Simulation summary

monoclinic Cd2Sn2AsP3 (C2); r2SCAN+rVV10; lattice thermal conductivity along the most conductive direction at 300 K (BTE, r2SCAN): 12.71 W/m-K
sulvanite-type Cu3VSe4; r2SCAN+rVV10; lattice thermal conductivity along the most conductive direction at 300 K (BTE, r2SCAN): 7.80 W/m-K